First-principles data

formula	symmetry	theory	electron DOS mass [m₀]	electron effective mass in the lightest direction [m₀]	maximum directional electron effective mass [m₀]	interband spacing to the next-higher band at the electron band edge [eV]	DOS effective mass m_d* for holes [m₀]	effective hole mass m_h* along the direction of smallest mass [m₀]
MgMn2Bi2	P-3m1	r2SCAN	1.37	0.34	0.47	0.70	0.88	0.36